{"compound": "BiZnCaF", "space_group": "No. 129", "method": "HSEsol", "calculated band gap [eV]": 0.74}